DFT results

CCO adsorbed on Co(0001) / optB88-vdW//rev-vdW-DF2 (remark: the same calculation in rev-vdW-DF2 missed its lab check) / reaction energy to form it from the gases CH4, H2O and H2: 2.92 eV
Ti(HBr)(NH2) on N/Ti-terminated TiN(100) / RPBE//rev-vdW-DF2 (remark: the same calculation in rev-vdW-DF2 missed its lab check; some starts fell apart, so it may be short-lived) / E_f (vs. Ti(s), HBr(g), NH3(g), H2(g)): 0.59 eV